MgPt2Ni (space group P4/mmm), spins ferromagnetic / PBEsol+SOC / DOS within ~0.4 eV of E<sub>F</sub>: 0.957 states/eV per atom / highest spin moment of any atom: 0.360 μB / maximum magnitude of the site-projected orbital moment: 0.017 μB
As5 S1 Y6 (space group C2/m), +3% biaxial strain in the (001) plane, other dimensions held / DFT (LDA) / DOS within ~0.4 eV of E<sub>F</sub>: 0.186 states/eV per atom
Mo4 Pd5 Pt3 (space group C2) / SOGGA / DOS within ~0.4 eV of E<sub>F</sub>: 0.614 states/eV per atom
Ca5 Ir3 S12 (space group P-62m), +0.8% uniaxial strain along [1-100] / DFT-PBEsol / DOS within ~0.4 eV of E<sub>F</sub>: 0.602 states/eV per atom / energy relative to the unstrained structure: 0.168 meV per atom / uniaxial normal stress (compression negative): 0.253 GPa
ordered CdHf<sub>0.5</sub>Zr<sub>0.5</sub>N<sub>2</sub> (space group Cmmm) / DFT (LDA) / DOS within ~0.4 eV of E<sub>F</sub>: 0.236 states/eV per atom
Bi2 S7 Sr2 (space group Imma) / DFT-r2SCAN / DOS within ~0.4 eV of E<sub>F</sub>: 0.252 states/eV per atom
Co1 Ni4 Pd1 Pt2 Si4 (space group Fmm2) / DFT-PBEsol / DOS within ~0.4 eV of E<sub>F</sub>: 0.391 states/eV per atom
Ni1 Ti1 (space group P-3), +3.38% shear strain between [0001] and [1-100] / HISS / DOS within ~0.4 eV of E<sub>F</sub>: 0.610 states/eV per atom
Nb1 O8 Ru3 (space group C2/m) / DFT-PBEsol / DOS within ~0.4 eV of E<sub>F</sub>: 0.709 states/eV per atom
Ir21B6Sn2 (space group Fm-3m), at 10 GPa / DFT-r2SCAN / DOS within ~0.4 eV of E<sub>F</sub>: 0.605 states/eV per atom
As1 Sb1 (space group Pmma), Pmma order with 33% unlike pairs / PBEsol+D3(BJ) (remark: doubtful) / DOS within ~0.4 eV of E<sub>F</sub>: 0.222 states/eV per atom
S2 Zr1 (space group P2<sub>1</sub>/m), on the lattice of CmS2 / DFT-HSE06 / DOS within ~0.4 eV of E<sub>F</sub>: 0.218 states/eV per atom
As1 Ca1 Cu4 Sb1 (space group Cmmm), at 6 GPa / DFT-PBEsol / DOS within ~0.4 eV of E<sub>F</sub>: 0.236 states/eV per atom
Cu2SnTe3 (space group Cc), -3% uniaxial strain along [001] / DFT-PBEsol / DOS within ~0.4 eV of E<sub>F</sub>: 0.265 states/eV per atom / energy relative to the unstrained structure: 4.624 meV per atom / uniaxial normal stress (compression negative): -1.693 GPa
Au7Cu2In2 (space group Immm), +1.5% biaxial strain in the (001) plane / DFT-r2SCAN / DOS within ~0.4 eV of E<sub>F</sub>: 0.303 states/eV per atom / energy relative to the unstrained structure: 3.201 meV per atom / average of the two in-plane principal stresses (tension taken as positive): 1.746 GPa
Ag1 Au3 In3 Sb2 (space group C222) / DFT-HSE06 / DOS within ~0.4 eV of E<sub>F</sub>: 0.294 states/eV per atom
ordered VS<sub>0.5</sub>Se<sub>1.5</sub> (space group Pmm2) / DFT (LDA) / DOS within ~0.4 eV of E<sub>F</sub>: 0.611 states/eV per atom / degree of spin polarisation around E<sub>F</sub>: -11.13 % / highest spin moment of any atom: 0.786 μB
In1 Pt2 U1 (space group I4/mmm), +3% biaxial strain in the (001) plane / DFT-PBEsol / DOS within ~0.4 eV of E<sub>F</sub>: 1.711 states/eV per atom / highest spin moment of any atom: 1.518 μB / energy relative to the unstrained structure: 19.59 meV per atom / average of the two in-plane principal stresses (tension taken as positive): 5.332 GPa
C<sub>18</sub>H<sub>12</sub>CuS<sub>12</sub> (space group P-1), -0.75% biaxial strain in the (010) plane / PBEsol+D3(BJ) / DOS within ~0.4 eV of E<sub>F</sub>: 0.140 states/eV per atom
ordered Sn<sub>1.5</sub>Si<sub>1.5</sub>P<sub>4</sub> (space group Pm) / LAK / DOS within ~0.4 eV of E<sub>F</sub>: 0.100 states/eV per atom
Ti8CdCu3 (space group C2/m) / HLE17 / DOS within ~0.4 eV of E<sub>F</sub>: 1.203 states/eV per atom
Ag2CrSe2F (space group Pmmn), no spin / mBEEF / DOS within ~0.4 eV of E<sub>F</sub>: 0.759 states/eV per atom
Mg1 O4 Ti2 (space group Cmcm), -1.5% biaxial strain in the (001) plane / MS-B86bl / DOS within ~0.4 eV of E<sub>F</sub>: 0.402 states/eV per atom
Pt3 Se6 Ta1 Te2 (space group P3m1) / rev-vdW-DF2 / DOS within ~0.4 eV of E<sub>F</sub>: 0.441 states/eV per atom
Fe1 Mo6 Nb8 Ni1 (space group Fmmm), at 12 GPa / BEEF-vdW / DOS within ~0.4 eV of E<sub>F</sub>: 0.768 states/eV per atom
4Hb-TaSe2 (space group P63/mmc), -2.4% uniaxial strain along [11-20] / SCAN / DOS within ~0.4 eV of E<sub>F</sub>: 0.520 states/eV per atom
Co2 Cu1 Nb1 Ti1 (space group Ama2) / DFT (LDA) / DOS within ~0.4 eV of E<sub>F</sub>: 0.856 states/eV per atom
ordered Sn<sub>0.5</sub>Si<sub>3</sub>Ge<sub>2.5</sub>C (space group R3m), at 1.5 GPa / GFN1-xTB (tight binding) / DOS within ~0.4 eV of E<sub>F</sub>: 0.112 states/eV per atom
Mo9 Ta2 Ti1 (space group Immm), on the lattice of Hf2TiMo9 / HSEsol / DOS within ~0.4 eV of E<sub>F</sub>: 0.441 states/eV per atom
Cr1 O4 Pd1 (space group Cmmm), spins up-up-down / DFT (LDA) / DOS within ~0.4 eV of E<sub>F</sub>: 0.477 states/eV per atom / degree of spin polarisation around E<sub>F</sub>: 9.49 % / highest spin moment of any atom: 1.140 μB
Ba1 Ni4 O7 (space group P6<sub>3</sub>/m) / vdW-DF / DOS within ~0.4 eV of E<sub>F</sub>: 0.449 states/eV per atom / degree of spin polarisation around E<sub>F</sub>: -49.23 % / highest spin moment of any atom: 1.403 μB
Hf1 N6 Sc5 (space group C2/m) / DFT-PBEsol / DOS within ~0.4 eV of E<sub>F</sub>: 0.121 states/eV per atom